At the G0W0@ωB97X-D3(BJ)//ωB97X-D3(BJ) level, gaseous LaCl2(NMe2) (name: dichloro(dimethylamido)lanthanum) (remark: not checked against measurements) shows an ionization energy of occupied level 1, counted from the highest, degenerate levels grouped of 8.7 eV, an ionization energy of occupied level 2, counted from the highest, degenerate levels grouped of 10.5 eV, an ionization energy of occupied level 3, counted from the highest, degenerate levels grouped of 10.9 eV, an ionization energy of occupied level 4, counted from the highest, degenerate levels grouped of 11.2 eV, an ionization energy of occupied level 5, counted from the highest, degenerate levels grouped of 11.3 eV and an ionization energy of occupied level 6, counted from the highest, degenerate levels grouped of 11.4 eV.